First-principles data

compound, symmetry, case, method, remark, result
Ta₃HfN₄, #221, (110) surface, r²SCAN, perhaps lowered by a distortion, surface energy 1.80 J/m²
GaCdSbTe, #160, "temperature: 300, grain: 20", r²SCAN, -, lattice thermal conductivity along c at 300 K by the Boltzmann equation in r2SCAN 6.42 W/(m K)
Pb₃NiLu₅, #193, -, "r²SCAN, intrinsic part, bands filled at 300 K", -, spin Hall conductivity in r2SCAN with the spin along its own flow 186 ħ/e S/cm; spin Hall conductivity in r2SCAN -365 ħ/e S/cm
Tl₄As₂O₇, #164, (101̄1) surface, r²SCAN+rVV10, -, surface energy 0.40 J/m²